Simulation summary

tetragonal TiRuZn (space group I4mm, #107), neutral vacancy on the Ru sublattice (V_{Ru}), 27-atom cell, from the pure elements by r2SCAN => defect formation energy 2.29 eV
rhombohedral ordered Cd0.4Zn0.6Se (11-20) (space group R3m, #160), 6.1 Å film by r²SCAN+D3(BJ)-ATM => E_vac − E_CBM 3.75 eV
monoclinic Pd3Au4Cu (010) (space group C2/m, #12), 10.0 Å film by HSE06 (remark: doubtful) => electronic density of states near the Fermi level (within about 0.2 eV) 0.207 states/eV per atom
BeTe (space group F-43m) by HSE06 => theoretical max. energy gap near E_F 2.759 eV, theoretical energy separation between the highest filled and lowest empty states 2.759 eV [observed: band gap = 2.8 eV]
tetragonal PtPd2In (space group P4/mmm, #123), neutral Pd-on-In antisite defect (Pd_{In}), 32-atom cell by r2SCAN => electronic density of states near the Fermi level (within about 0.4 eV) 0.822 states/eV per atom
tetragonal VRu3Ge2 (101) (space group P4/mmm, #123), 8.5 Å film by HSE06 (remark: doubtful) => WF 4.35 eV
Ta4Cr2C3 (space group P3m1) by GAM => electronic density of states near the Fermi level (within about 0.4 eV) 0.437 states/eV per atom
orthorhombic MgLa2 (100) (space group Cmcm, #63), 3.8 Å film by HSE12s => WF 2.90 eV